Calculated properties

Ba4Zn2Ga3 in C2/m, monoclinic / DFT (r2SCAN) / single-crystal elastic constant C46: -0.5 GPa